DFT results

Crystal	Space group	Case	Functional	Remark	Result
polar orthorhombic HfO2	Pca2_1, #29	Si-for-Hf substitution, charge -1, C1 symmetry, local vibrational mode: the only one, mainly a stretch of O-Si	DFT-r2SCAN	its lab check passed, but had no case like this; may lie within the host's longitudinal optical band	harmonic vibrational frequency shift on substituting ³⁰Si for the defect's ²⁸Si -5.1 cm-1; ¹⁶O → ¹⁸O isotope shift of the harmonic frequency for an O atom 1.68 Å from the defect Si atom -27.0 cm-1
β-Si3N4(0001) with 6.0 NH2 and 6.0 NH per nm²	-	etch step (*N)2(*NH)Si(CF3) + HF(g) + H2O(g) → (*N)2SiF(CF3) + *NH2 + H2O(g) (HF breaking the Si-N back bond (to *NH), with H2O as the proton's relay), 1.50 nm² cell	r²SCAN+rVV10	the path runs on past a lower adduct	change in zero-point energy from isolated reactants to isolated products 0.11 eV
a free-standing (100) film of 6 cation layers cut from β (C2/m) Ga2O3	-	indexed on a 12.2 × 3.0 × 5.8 Å cell, 2×1 cell, bare, doped with 1 Sc for Ga per 35 Å² cell, dopants in the second cation layer	one-shot HSE06 on r²SCAN+rVV10 orbitals and geometries	the same calculation in r2SCAN+rVV10 missed its lab check	scandium segregation energy relative to the mid-slab position, negative values favorable -0.066 eV per Sc
amorphous indium zinc oxide with an atomic In:Zn ratio of 1:5	-	O atom (bonded to 3 Zn; to 4 Zn without the defect; 1.71 Å from the defect) at an O vacancy holding two H (charge +2; as one H on metal and a hydroxyl; the missing O was bonded to 4 Zn; nearest metals Zn at 1.9 Å, Zn at 2.0 Å, Zn at 2.2 Å, Zn at 2.4 Å and Zn at 2.7 Å)	HSE06 on r²SCAN geometries	such values missed their lab check; a learned potential made the glass	electric quadrupole coupling constant C_Q of the O-17 nucleus 4.06 MHz
a-Ta2O5 with OH coverage of 4.7 nm⁻²	-	Cl atom (bonded to Hf; accepting an H bond from O; one of 3 alike) of intact adsorbed HfCl4, θ = 0.79 nm⁻²	r²SCAN on r²SCAN+rVV10 geometries	one small patch, and a learned potential made the glass; the surface is metastable, as it has a lower form	ground-state Bader charge of Cl -0.66 e; QTAIM charge of Cl in the presence of the core hole, including the hole's charge 0.06 e; Bader electrons gained by the adsorbate upon core-hole creation (overestimates the charge transfer) 0.17; difference between the highest and lowest initial-state Cl 2p3/2 shifts of like atoms 0.08 eV
bare Rh(111)	-	ordered monolayer of the alcohol C4H10O (R-OH → RO* + ½ H2, R = butyl), 4.02 molecules per nm², 1 per cell	optB88-vdW on rev-vdW-DF2 geometries	not checked against measurements	grafting energy per molecule from the vapour onto the ungrafted surface (favourable when negative) -0.78 eV
InP (F-43m) with Sn on 3.12% of the P sites (6.1×10²⁰ cm⁻³)	-	periodic array of neutral dopants, at the undoped r2SCAN+rVV10 lattice, no spin-orbit coupling	TASK on r²SCAN geometries	not checked against measurements	computed undoped band-gap energy Eg0 1.814 eV
S on O's site near the interface of amorphous HfO2 on monolayer WS2	-	3.0 Å into the amorphous HfO2 from interface 1, at a site bonded to 3 Hf	HSE06+D3(BJ)	one site in one model; a metastable level; includes a wider rearrangement of the stack; not converged with the cell's size; this method missed its lab check	defect level (+3/+2) above EV of a-HfO2 1.40 eV; Ec − E(+3/+2), amorphous HfO2 4.16 eV
reaction [Ru(OH)4(H2O)2] + HSO4⁻ + H⁺ ⇌ [RuO(SO4)(H2O)4] + H2O in aqueous solution	-	ligand, in any protonation state: sulfate	ωB97M-V/SMD//B3LYP-D4 with no outer waters and a literature proton hydration energy	not checked against measurements, and ωB97M-V/SMD's mean absolute error on binding constants is 9.3 log units	log K at 25 °C 6.9; standard Gibbs energy of reaction (ΔrG°) at 25 °C -39.6 kJ mol⁻¹
α-Al2O3	R-3c, #167	Cl-for-O substitution next to a N-for-O substitution, charge +1, spin 1/2, about C1 symmetry, nucleus: O with 4 Al at 1.87 to 1.97 Å, 2.81 Å from the atom with the most spin	DFT-HSE06	-	¹⁷O principal hyperfine coupling constant (smallest in magnitude) -1.67 MHz; principal component of A(¹⁷O) with the second-largest magnitude -1.69 MHz; ¹⁷O HFC principal value Aii (greatest in magnitude) -9.79 MHz; A_iso^core(¹⁷O) 1.92 MHz
*ZrF4 + *H → *ZrF3 + *HF on ZrAl3(110) (D0₂₃, Al-terminated)	-	-	harmonic transition-state theory on optB88-vdW//rev-vdW-DF2	the same calculation in rev-vdW-DF2 missed its lab check on barriers; a lower minimum lies just before the saddle	log10 of the forward rate constant in s⁻¹ at 200 °C, per site at unit coverages -19.5; log10 of the forward rate constant in s⁻¹ at 300 °C, per site at unit coverages -13.6; log10 of the forward rate constant in s⁻¹ at 400 °C, per site at unit coverages -9.4
zincblende ZnS	-	N-for-S substitution, net spin moment: 1 μB for charge +2, 0 μB for charge +1	DD-r²SCAN + one-dimensional multiphonon theory with HSE06 coupling	it has rearranged away from the named sites; such values missed their lab check badly, and real capture can be far faster	σp (direct multiphonon, 300 K, q = +1) 3.4e-19 cm²
amorphous In-Ga-Zn oxide (In:Ga:Zn = 3:2:1)	-	In atom (bonded to 6 O; 3.87 Å from the defect) at an O vacancy (charge 0; the missing O was bonded to 1 In and 2 Ga; nearest metals In at 1.7 Å, Ga at 1.8 Å, Ga at 2.6 Å, Ga at 3.1 Å and In at 3.8 Å)	LAK on r²SCAN geometries	such values missed their lab check, which had only other elements; a learned potential made the glass; the sign means little, as η is near 1	¹¹⁵In quadrupole coupling C_Q (eQV_zz/h) 162 MHz
O diffusion along the symmetric tilt grain boundary of hcp Ti with boundary plane (10-11) and tilt axis [1-210]	-	-	RPBE	the same calculation in r2SCAN missed its lab check	O interstitial migration barrier along [1-210] 1.73 eV; O interstitial migration barrier along [10-1-2] 1.81 eV
N-covered Ru(10-10) at a coverage of 13.1 N atoms/nm², starting from the clean surface	-	surface area of 0.92 nm² per cell	RPBE//r²SCAN+rVV10	a rebuilt layer, which a real surface needn't reach; r2SCAN+rVV10 missed its lab check on level shifts; r2SCAN+rVV10's magnetism here may be an artefact	vacuum level relative to the Fermi level 4.70 eV; change in surface work function compared with the surface before modification 0.13 eV
Ge(110), with one H on each top Ge atom	-	etch step (*Ge)(*GeH)GeF2 + H2O(g) → (*Ge)GeF2(OH) + *GeH2 (H2O breaking the Ge-Ge chain bond; once the site has reacted with 1 HF), 1.36 nm² cell	transition-state theory on HSE06-D3(BJ)//r²SCAN+rVV10	r2SCAN+rVV10 missed its lab check on barriers	log10(r/s⁻¹) for barrier crossing per vacant site from the gas at 1 Torr and 25 °C -20.5; log10(r/s⁻¹) for barrier crossing per vacant site from the gas at 1 Torr and 250 °C -10.9; log10(r/s⁻¹) for barrier crossing per vacant site from the gas at 1 Torr and 600 °C -5.7; log10 of the rate constant in s⁻¹ for reaction from the adsorbed state at 25 °C -14.3; log10 of the rate constant in s⁻¹ for reaction from the adsorbed state at 250 °C -3.4